Calculated properties

Task: estimate the LDA (VWN) result for a (1 1 0)-oriented surface of MoB₄ (molybdenum tetraboride) (Immm) (10.1 Å film).
Answer: mean density of states in a window of roughly ±0.2 eV centred on E_F 0.243 states/eV per atom

Task: estimate the DFT (PBE) result for a (001) film of CdIn₂ (about 8 Å thick ({111} on the underlying cubic axes), with Sn for the outermost In) (remark: doubtful: the k-mesh, or the interpolation on it, may be too coarse).
Answer: mean density of states in a window of roughly ±0.2 eV centred on E_F 0.775 states/eV per atom

Q: What does DFT-LDA give for a (1 0 0)-oriented surface of body-centered tetragonal indium (10.1 Å film)?
A: The mean density of states in a window of roughly ±0.2 eV centred on E_F is 0.545 states/eV per atom.

Q: What does WC give for the (11-20) surface of Fe2SeTe (P-6m2) (6.0 Å film)?
A: The mean density of states in a window of roughly ±0.2 eV centred on E_F is 0.966 states/eV per atom, the spin polarisation of the electronic states near the Fermi level is -5.67 % and the largest local spin magnetic moment μ_spin is 2.641 μB.